Simulation summary

When AlGa2P3 (Cm) (at 4 GPa) is calculated with PBEsol, the mh* (harmonic average over directions) is 0.324 m0. We ran SCAN on MgSr2BaSb2O (I4mm) and found that its calculated direct gap Eg,dir is 1.209 eV. When Li12As2BiP (Imm2) (-2.4% uniaxial strain along [010]) is calculated with PBEsol+D3(BJ) (remark: doubtful), the mh* (harmonic average over directions) is 0.404 m0. We ran LDA on Al5RuTi (P4/mmm) (-3% biaxial strain in the (001) plane) and found that its DOS within ~0.2 eV of EF is 0.376 states/eV per atom. When Co6Hf3B3Si2Ge (Fmm2) (-2.25% biaxial strain in the (001) plane) is calculated with HISS, the atomic volume is 11 Å3/atom. We ran CHGNet 0.3.0+D3(BJ) (machine-learned potential) on Al3ScN4 (P-43m) and found that its atomic volume is 11 Å3/atom. We ran PBEsol on IrAg7 (Fm-3m) (at 12 GPa) and found that its DOS within ~0.2 eV of EF is 0.409 states/eV per atom. We ran HISS on C4H10Cl2N10Zn (C2/c) and found that its calculated direct gap Eg,dir is 6.359 eV. When Al2Ga3P4As (R3m) is calculated with MS1, the atomic volume is 21 Å3/atom. When C3H6MoN2O6 (P21/m) is calculated with G0W0+BSE, the binding energy of the first direct exciton is 2.681 eV and the n at 589 nm including e–h interaction is 1.732. We ran PBEsol on Pt3Co7Fe2 (Cm) (-2% biaxial strain in the (001) plane) and found that its total magnetic moment per atom is 1.5 Bohr magnetons per atom. When AgCo3Al4 (P4/mmm) is calculated with PBEsol, the DOS within ~0.2 eV of EF is 0.496 states/eV per atom, the GH is 74.97 GPa, the VRH-averaged elastic modulus E is 194.3 GPa, the second-order elastic constant C11 is 273.4 GPa, the second-order elastic constant C12 is 95.05 GPa and the second-order elastic constant C13 is 135.1 GPa. When Ti2Al2O7 (C2/c) (at 6 GPa) is calculated with HSE06+BSE, the binding energy of the first direct exciton is 1.526 eV, the lowest optically allowed excitonic transition energy is 3.987 eV and the n at 589 nm including e–h interaction is 2.056. When CuNaPb2S2F2 (P-4m2) is calculated with PBEsol, the average electron effective mass is 0.51 m0. When Pb4Se5S (C2/m) is calculated with HSE06, the DOS within ~0.2 eV of EF is 0.233 states/eV per atom. When FeMnF6 (R-3) is calculated with HSE06 (remark: not the ground state), the total magnetic moment per atom is 1.1 Bohr magnetons per atom.